First-principles data

In experiments on unstrained CaCl2 (Pnnm), the band gap is 10.5 eV (single crystal, XPS and quantum yield).
Q: What does GW (G₀W₀@PBE) give for CaCl2 in Pnnm (on the lattice of CaBr2)?
A: The computed direct gap Eg,dir is 7.784 eV.

Task: estimate the DFT (PBEsol) result for Al6NbTa in Cmmm, No. 65 (-0.75% biaxial strain in the (010) plane).
Answer: a-axis lattice constant 5.370 Å, b-axis lattice constant 8.559 Å, c-axis length 5.370 Å, mass density 5.863 g/cm³, avg. NN distance rNN 2.684 Å and shortest Al–neighbor distance in the first coordination shell 2.683 Å

Q: What does r2SCAN meta-GGA give for a sheet of WS2 (+0.5% uniaxial strain along a shortest lattice vector)?
A: The ionization energy is 5.90 eV.

Q: What does PET-OMat-S (machine-learned potential) give for AsCa6N2P in P4/mmm, No. 123 (remark: without LO-TO splitting)?
A: The highest phonon wavenumber at q = 0 (without LO–TO splitting) is 489 cm-1.